## monoclinic PbZn3TeSeS2 (space group Pm)
PBEsol results
static dielectric constant: 13

## monoclinic MgZn2AsClI2 (space group Pm)
HSE06 results
calculated band gap: 2.6 eV

## rhombohedral ZnCd3STe3 (space group R3m)
TM results
mean electron effective mass: 0.10 electron masses

## CsRbHg2Bi2 (space group P4mm)
r2SCAN+SOC results
formation energy: -0.4 eV per atom

## MoO3 (space group P-421m)
SG4 results
highest zone-centre vibration of the computed cell: 995.5 cm⁻¹

## monoclinic K2PdO3 (space group C2/m)
B1WC results
calculated smallest direct gap: 2.119 eV

## Ti2TaNb3 (space group Cmmm)
r2SCAN results
lowest optical phonon at the zone centre (negative if imaginary): 71.93 cm⁻¹

## cubic NiF3 (space group Pm-3m)
r2SCAN+rVV10 results
density of states within about 0.2 eV of the Fermi level: 0.138 states/eV per atom
spin polarisation near the Fermi level: 87.86 %
largest spin moment on one atom: 1.047 μB

## Pb6CdTe7 (space group I4/mmm)
MACE-MPA-0 (machine-learned potential) results
lowest optical phonon at the zone centre (negative if imaginary): -52.61 cm⁻¹

## CsNO3 (space group Pmmn)
SOGGA results
static dielectric constant: 7
experiment: CsNO3 (phase not stated): static permittivity = 9.4 (in the basal plane, 298 K, at 500 kHz)

## tetragonal ZrMoIr6 (space group P4/mmm)
PET-MAD-S 1.6 (machine-learned potential) results
bulk modulus: 256 GPa

## Pb2HgSn3Se6 (space group C2/m), -3% uniaxial strain along [010], other dimensions held
PBEsol results
energy relative to the unstrained cell: 4.741 meV/atom
uniaxial stress, positive in tension: -1.960 GPa

## monoclinic Ag2ZnGeS3Te (space group Cm)
PBEsol results
formation energy: -0.3 eV per atom

## rhombohedral Ga4P3As (space group R3m)
r2SCAN results
volume: 21 Å³ per atom

## tetragonal Zr2ZnSi (space group P4/mmm)
optB86b-vdW results
remark: doubtful: it includes the strain energy of another functional's geometry
formation energy: -0.4 eV per atom

## hexagonal TiMoAl (space group P6_3/mmc), on the lattice of TiNbAl
PBEsol results
density of states within about 0.2 eV of the Fermi level: 0.609 states/eV per atom
Drude plasma energy (mean over directions): 3.950 eV
Drude plasma energy (in the basal plane): 4.229 eV
Drude plasma energy (along c): 3.321 eV
resistivity times mean free path, ρλ (mean over directions): 13.37 10⁻¹⁶ Ω m²
resistivity times mean free path, ρλ (in the basal plane): 12.08 10⁻¹⁶ Ω m²

## rhombohedral Cs4SSe (space group R-3m)
PET-OMAD-S+D3(BJ) (machine-learned potential) results
volume: 42 Å³ per atom

## rhombohedral Pb3Cd2SeTe4 (space group R-3m)
PBEsol results
elastic constant C44: 25.23 GPa
Poisson's ratio (Hill average): 0.321
longitudinal speed of sound in a polycrystal: 3.133 km/s
transverse speed of sound in a polycrystal: 1.610 km/s
elastic Debye temperature: 173.3 K

## 3R-MoTe2 (space group R3m), +1.5% biaxial strain in the (0001) plane
PBEsol on HSE06 bands with spin–orbit coupling results
remark: doubtful
electron mobility at 300 K (mean over directions): 111.5 cm²/(V s)
electron mobility at 300 K (in the strained plane, on average): 166.7 cm²/(V s)
electron mobility at 300 K (normal to the strained plane): 1.076 cm²/(V s)
hole mobility at 300 K (normal to the strained plane): 28.83 cm²/(V s)

## Sc2NiAs (space group Amm2)
r2SCAN results
lowest optical phonon at the zone centre (negative if imaginary): 131.8 cm⁻¹

## Sr2CuAl (space group R3m)
PBEsol results
remark: doubtful
mean Fermi velocity: 2.874 10⁵ m/s

## monoclinic PtNb2S4Se2 (space group C2/m)
r2SCAN+D3(BJ) results
formation energy: -1.0 eV per atom

## tetragonal CsKLi2Te2 (space group P4mm)
AM05 results
volume: 33 Å³ per atom

## monoclinic Sn5C2Ge3 (space group Cm)
r2SCAN results
density of states within about 0.2 eV of the Fermi level: 0.067 states/eV per atom

## rhombohedral GaAlB2N4 (space group R3m), at 5 GPa
PBEsol results
calculated smallest direct gap: 3.556 eV

## tetragonal InSn7 (space group I-42m)
r2SCAN results
density of states within about 0.2 eV of the Fermi level: 0.420 states/eV per atom

## rhombohedral Ca2PtBi3 (space group R32)
r2SCAN results
remark: doubtful: this method may have relaxed the cell to another structure than the given one
bulk modulus: 27 GPa

## Ta5Co (space group C2/m)
r2SCAN results
density of states within about 0.2 eV of the Fermi level: 0.674 states/eV per atom

## stannite Cu2ZnSiTe4 (space group I-42m)
LAK results
calculated smallest direct gap: 0.762 eV
experiment: band gap = 1.47 eV (stannite, 300 K, direct)

## orthorhombic SrPb3Se4 (space group Cmmm)
r2SCAN results
lowest optical phonon at the zone centre (negative if imaginary): 24.41 cm⁻¹

## rhombohedral CdHg6S7 (space group R3m)
r2SCAN results
density: 7.040 g/cm³
mean distance to the nearest neighbour: 2.562 Å
lattice constant a: 4.189 Å
lattice constant c: 71.73 Å
mean distance from the Hg site to its 4 nearest neighbours: 2.566 Å

## monoclinic Cs2SrSn2Se4 (space group C2/m)
PET-MAD-S 1.6 (machine-learned potential) results
volume: 35 Å³ per atom